Simulation summary

Within DFT-LDA, GaAu2CaGe [P4/nmm] (remark: doubtful: it includes the strain energy of another functional's geometry) is found to have a formation energy of -0.58 eV per atom. Within r2SCAN meta-GGA, PdCa3Ba [P63/mmc] is found to have a formation energy of -0.29 eV per atom. GaCuRhTa [F-43m] was studied in GGA-PBEsol, where its formation energy equals -0.33 eV per atom. A nanosheet of TiTa2HfSe8 [Cm] (layer number N = 1) was studied in r2SCAN+SOC (remark: doubtful: it includes the strain energy of another functional's geometry), where its formation energy equals -1.13 eV per atom. Within AM05, Ta2HfGe2 [P4/mbm] (remark: doubtful: it includes the strain energy of another functional's geometry) is found to have a formation energy of -0.50 eV per atom. HfAgYS4 [Imma] was studied in GGA-PBEsol, where its formation energy equals -1.48 eV per atom. Sr2SiO4 [Fddd] was studied in mBEEF, where its formation energy equals -3.30 eV per atom. Measurements on Sr2SiO4 (phase not stated) find a formation enthalpy of -549.99 kcal/mol (298 K). CdMg2Se3 [Cc] was studied in GGA-PBEsol, where its formation energy equals -1.00 eV per atom.